Simulation summary

DFT-HSE06 predicts that the V_Hf–S_O complex in monoclinic hafnium oxide [P21/c] (charge -1, spin 1/2, on the O site with 3 Hf at a mean 2.08 Å, about C1 symmetry, nucleus: O with 3 Hf at 2.03 to 2.18 Å, 5.01 Å from the atom with the most spin) (remark: this charge is never the stable one) has a ¹⁷O isotropic hyperfine coupling constant of -2.50 MHz, a ¹⁷O anisotropic HFCC A_aniso (A∥ = A_iso + 2A_aniso) of -1.58 MHz, a local spin population from Voronoi analysis of 0.009 electrons and a spin-up minus spin-down p occupation in the atom's PAW sphere of 0.007 electrons.
DD-PBE0 on HSE06 geometries gives the Mg_Al–F_O complex in θ-alumina [C2/m] (charge +1, spin 1/2, on the O site with 3 Al at a mean 1.83 Å and the Al site with 6 O at a mean 1.93 Å, about C1 symmetry, nucleus: O with 3 Al at 1.77 to 1.87 Å, 2.63 Å from the atom with the most spin) (remark: HSE06, which gave the structure, may spread the hole too far) a ¹⁷O isotropic hyperfine coupling constant of -10.9 MHz, a ¹⁷O anisotropic HFCC A_aniso (A∥ = A_iso + 2A_aniso) of -8.31 MHz, a ¹⁷O quadrupole coupling constant of 4.03 MHz and a local spin population from Voronoi analysis of 0.044 electrons.